DFT results

r²SCAN gives hexagonal LaMn₃Ge₂ (P6₃/mmc, No. 194) a number of 4s electrons per germanium atom in filled states of 1.5, a centroid of the occupied Ge 4s PDOS (EF = 0) of -8.92 eV, a number of 4p electrons per germanium atom in filled states of 3.4 and a centroid of the occupied Ge 4p PDOS (EF = 0) of -2.86 eV.
r²SCAN gives cubic La₆Mg₂₃As (Fm3̄m, No. 225) a number of 4p electrons per arsenic atom in filled states of 3.7 and a centroid of the occupied As 4p PDOS (EF = 0) of -2.55 eV.
r2SCAN+U gives CuTi2O5 (C2/c) a number of 3d electrons per copper atom in filled states of 9.2, a band center ε_3d − E_VBM of occupied Cu states of -3.31 eV, a number of 3d electrons per titanium atom in filled states of 1.9, a band center ε_3d − E_VBM of occupied Ti states of -3.62 eV, a number of 2p electrons per oxygen atom in filled states of 5.0 and a band center ε_2p − E_VBM of occupied O states of -2.92 eV.
r²SCAN predicts that CaLaAlO4 (I4mm) has a number of 5d electrons per lanthanum atom in filled states of 1.2, a band center ε_5d − E_VBM of occupied La states of -2.41 eV, a number of 4f electrons per lanthanum atom in filled states of 0.2, a band center ε_4f − E_VBM of occupied La states of -1.56 eV, a number of 3p electrons per aluminum atom in filled states of 0.7 and a band center ε_3p − E_VBM of occupied Al states of -3.79 eV.
r²SCAN gives Ag4AuIn (C2/m) a number of 4d electrons per silver atom in filled states of 9.8, a centroid of the occupied Ag 4d PDOS (EF = 0) of -4.97 eV, a number of 5d electrons per gold atom in filled states of 9.7, a centroid of the occupied Au 5d PDOS (EF = 0) of -4.56 eV, a number of 5s electrons per indium atom in filled states of 1.4 and a centroid of the occupied In 5s PDOS (EF = 0) of -6.07 eV.
r²SCAN gives orthorhombic Zr₃PdPt₂Zn₂In (Amm2, No. 38) a number of 3d electrons per zinc atom in filled states of 9.9, a centroid of the occupied Zn 3d PDOS (EF = 0) of -7.23 eV, a number of 5s electrons per indium atom in filled states of 1.2, a centroid of the occupied In 5s PDOS (EF = 0) of -6.25 eV, a number of 5p electrons per indium atom in filled states of 2.5 and a centroid of the occupied In 5p PDOS (EF = 0) of -2.96 eV.
r²SCAN gives BaSrYNbO6 (P-1) a number of 5p electrons per barium atom in filled states of 5.9, a band center ε_5p − E_VBM of occupied Ba states of -10.28 eV, a number of 4d electrons per yttrium atom in filled states of 1.3, a band center ε_4d − E_VBM of occupied Y states of -2.18 eV, a number of 4d electrons per niobium atom in filled states of 2.5 and a band center ε_4d − E_VBM of occupied Nb states of -3.10 eV.
r2SCAN+rVV10 predicts that cubic Ca₆In₂NS (Fm3̄m, No. 225) has a number of 3p electrons per sulfur atom in filled states of 5.4 and a band center ε_3p − E_VBM of occupied S states of -3.97 eV.
r²SCAN predicts that monoclinic Mn₂Au₄Zn₃ (C2/m, No. 12) has a number of 3d electrons per manganese atom in filled states of 5.5, a centroid of the occupied Mn 3d PDOS (EF = 0) of -3.51 eV, a number of 5d electrons per gold atom in filled states of 9.7, a centroid of the occupied Au 5d PDOS (EF = 0) of -5.21 eV, a number of 3d electrons per zinc atom in filled states of 10 and a centroid of the occupied Zn 3d PDOS (EF = 0) of -7.83 eV.
r2SCAN+rVV10 predicts that orthorhombic C₂H₄N₆O (Pnn2, No. 34) has a number of 2p electrons per nitrogen atom in filled states of 3.3 and a band center ε_2p − E_VBM of occupied N states of -4.96 eV.
r2SCAN+U predicts that monoclinic KGeWO₅ (C2/c, No. 15) has a number of 3p electrons per potassium atom in filled states of 6.0, a band center ε_3p − E_VBM of occupied K states of -12.47 eV, a number of 4s electrons per germanium atom in filled states of 0.5, a band center ε_4s − E_VBM of occupied Ge states of -9.19 eV, a number of 4p electrons per germanium atom in filled states of 0.9 and a band center ε_4p − E_VBM of occupied Ge states of -5.97 eV.
r²SCAN predicts that orthorhombic Y₃MgRhIr₂Sn₂ (Amm2, No. 38) has a number of 4d electrons per yttrium atom in filled states of 2.1, a centroid of the occupied Y 4d PDOS (EF = 0) of -2.57 eV, a number of 4d electrons per rhodium atom in filled states of 8.6, a centroid of the occupied Rh 4d PDOS (EF = 0) of -2.53 eV, a number of 5d electrons per iridium atom in filled states of 8.2 and a centroid of the occupied Ir 5d PDOS (EF = 0) of -2.42 eV.
r2SCAN+rVV10 predicts that trigonal In₃SI₇ (P3m1, No. 156) has a number of 5s electrons per indium atom in filled states of 1.0, a band center ε_5s − E_VBM of occupied In states of -5.57 eV, a number of 5p electrons per indium atom in filled states of 1.6, a number of 3p electrons per sulfur atom in filled states of 4.6, a band center ε_3p − E_VBM of occupied S states of -1.98 eV and a number of 5p electrons per iodine atom in filled states of 5.2.
r²SCAN gives trigonal Ba₃AlSn₂O₉ (P3̄m1, No. 164) a number of 5p electrons per barium atom in filled states of 5.9, a centroid of the occupied Ba 5p PDOS (EF = 0) of -10.03 eV, a number of 3p electrons per aluminum atom in filled states of 0.7, a centroid of the occupied Al 3p PDOS (EF = 0) of -3.57 eV, a number of 5s electrons per tin atom in filled states of 0.6 and a centroid of the occupied Sn 5s PDOS (EF = 0) of -6.66 eV.
r²SCAN gives hexagonal La₆FeAl₂ (P6̄2m, No. 189) a number of 5d electrons per lanthanum atom in filled states of 2.3, a centroid of the occupied La 5d PDOS (EF = 0) of -1.22 eV, a number of 4f electrons per lanthanum atom in filled states of 0.1, a centroid of the occupied La 4f PDOS (EF = 0) of -0.79 eV, a number of 3d electrons per iron atom in filled states of 6.6 and a centroid of the occupied Fe 3d PDOS (EF = 0) of -2.46 eV.
r²SCAN predicts that monoclinic Li₂Tl₂IrO₆ (C2/m, No. 12) has a number of 2p electrons per oxygen atom in filled states of 4.9 and a centroid of the occupied O 2p PDOS (EF = 0) of -3.76 eV.
r²SCAN gives rhombohedral ScHfPSe (R3m, No. 160) a number of 3d electrons per scandium atom in filled states of 2.0, a centroid of the occupied Sc 3d PDOS (EF = 0) of -2.86 eV, a number of 5d electrons per hafnium atom in filled states of 3.1, a number of 3p electrons per phosphorus atom in filled states of 3.8, a centroid of the occupied P 3p PDOS (EF = 0) of -4.30 eV and a number of 4p electrons per selenium atom in filled states of 4.6.
r2SCAN+U predicts that UPuO5 (C2/c) has a number of 5f electrons per plutonium atom in filled states of 4.8, a band center ε_5f − E_VBM of occupied Pu states of -1.38 eV, a number of 2p electrons per oxygen atom in filled states of 4.5 and a band center ε_2p − E_VBM of occupied O states of -2.94 eV.
r²SCAN predicts that orthorhombic BaCuAl₂ (Cmcm, No. 63) has a number of 5p electrons per barium atom in filled states of 6.0, a centroid of the occupied Ba 5p PDOS (EF = 0) of -13.87 eV, a number of 3d electrons per copper atom in filled states of 9.7, a centroid of the occupied Cu 3d PDOS (EF = 0) of -3.59 eV, a number of 3p electrons per aluminum atom in filled states of 2.7 and a centroid of the occupied Al 3p PDOS (EF = 0) of -2.54 eV.
r2SCAN+rVV10 predicts that Rb5LiO2Se (P4/mmm) has a number of 4p electrons per rubidium atom in filled states of 6.0, a band center ε_4p − E_VBM of occupied Rb states of -11.09 eV, a number of 2p electrons per oxygen atom in filled states of 5.4, a band center ε_2p − E_VBM of occupied O states of -0.60 eV, a number of 4p electrons per selenium atom in filled states of 5.4 and a band center ε_4p − E_VBM of occupied Se states of -1.05 eV.
r2SCAN+rVV10 gives rock-salt InTe a number of 5s electrons per indium atom in filled states of 1.5, a centroid of the occupied In 5s PDOS (EF = 0) of -4.84 eV, a number of 5p electrons per indium atom in filled states of 1.6, a number of 5s electrons per tellurium atom in filled states of 1.7, a centroid of the occupied Te 5s PDOS (EF = 0) of -11.70 eV and a number of 5p electrons per tellurium atom in filled states of 4.2.
r2SCAN+rVV10 predicts that tetragonal Tl₂TiI₂Br₄ (I4/mmm, No. 139) has a number of 6s electrons per thallium atom in filled states of 2.0, a band center ε_6s − E_VBM of occupied Tl states of -4.13 eV, a number of 6p electrons per thallium atom in filled states of 0.8, a number of 3d electrons per titanium atom in filled states of 2.5, a band center ε_3d − E_VBM of occupied Ti states of -2.73 eV and a number of 5p electrons per iodine atom in filled states of 5.2.
r2SCAN+rVV10 gives monoclinic C₁₉H₁₆O (Cc, No. 9) a number of 2p electrons per carbon atom in filled states of 2.8, a band center ε_2p − E_VBM of occupied C states of -4.53 eV, a number of 1s electrons per hydrogen atom in filled states of 0.7, a band center ε_1s − E_VBM of occupied H states of -5.44 eV, a number of 2p electrons per oxygen atom in filled states of 4.6 and a band center ε_2p − E_VBM of occupied O states of -3.10 eV.
r2SCAN+rVV10 predicts that monoclinic C₁₇H₁₀N₄O₅ (C2/c, No. 15) has a number of 2p electrons per nitrogen atom in filled states of 3.2 and a band center ε_2p − E_VBM of occupied N states of -4.90 eV.
r2SCAN+rVV10 predicts that monoclinic RbBeAs (C2/m, No. 12) has a number of 4p electrons per rubidium atom in filled states of 6.0, a band center ε_4p − E_VBM of occupied Rb states of -11.80 eV, a number of 4s electrons per arsenic atom in filled states of 1.4, a band center ε_4s − E_VBM of occupied As states of -9.85 eV, a number of 4p electrons per arsenic atom in filled states of 4.0 and a band center ε_4p − E_VBM of occupied As states of -1.92 eV.
r²SCAN predicts that orthorhombic Pb₂PtO₆ (Pnnm, No. 58) has a number of 6s electrons per lead atom in filled states of 1.0, a band center ε_6s − E_VBM of occupied Pb states of -7.40 eV, a number of 6p electrons per lead atom in filled states of 0.9, a band center ε_6p − E_VBM of occupied Pb states of -4.15 eV, a number of 5d electrons per platinum atom in filled states of 7.5 and a band center ε_5d − E_VBM of occupied Pt states of -3.83 eV.
r2SCAN+U gives BiMn7O12 (C2/m) a number of 2p electrons per oxygen atom in filled states of 5.1 and a centroid of the occupied O 2p PDOS (EF = 0) of -4.54 eV.
r²SCAN predicts that ScZr2Mn (I4/mmm) has a number of 3d electrons per scandium atom in filled states of 1.8, a centroid of the occupied Sc 3d PDOS (EF = 0) of -1.19 eV, a number of 4d electrons per zirconium atom in filled states of 3.3, a centroid of the occupied Zr 4d PDOS (EF = 0) of -1.19 eV, a number of 3d electrons per manganese atom in filled states of 5.5 and a centroid of the occupied Mn 3d PDOS (EF = 0) of -2.91 eV.
r²SCAN gives Sr2ScPt3Ge4 (P-4m2) a number of 4p electrons per germanium atom in filled states of 3.1 and a centroid of the occupied Ge 4p PDOS (EF = 0) of -2.91 eV.
r2SCAN+U predicts that trigonal Sr₃CrV₂O₉ (P3̄m1, No. 164) has a number of 3d electrons per chromium atom in filled states of 4.1, a centroid of the occupied Cr 3d PDOS (EF = 0) of -3.42 eV, a number of 3d electrons per vanadium atom in filled states of 2.9, a centroid of the occupied V 3d PDOS (EF = 0) of -4.89 eV, a number of 2p electrons per oxygen atom in filled states of 5.0 and a centroid of the occupied O 2p PDOS (EF = 0) of -4.16 eV.
r2SCAN+rVV10 predicts that triclinic C₁₆H₁₀ClCuN₅O (P1̄, No. 2) has a number of 3d electrons per copper atom in filled states of 9.3, a band center ε_3d − E_VBM of occupied Cu states of -2.60 eV, a number of 2p electrons per carbon atom in filled states of 2.6, a band center ε_2p − E_VBM of occupied C states of -5.54 eV, a number of 2p electrons per oxygen atom in filled states of 4.7 and a band center ε_2p − E_VBM of occupied O states of -4.25 eV.
r²SCAN predicts that cubic GeS (Fm3̄m, No. 225) has a number of 4s electrons per germanium atom in filled states of 1.9, a centroid of the occupied Ge 4s PDOS (EF = 0) of -7.71 eV, a number of 4p electrons per germanium atom in filled states of 1.8, a number of 3p electrons per sulfur atom in filled states of 4.5 and a centroid of the occupied S 3p PDOS (EF = 0) of -4.50 eV.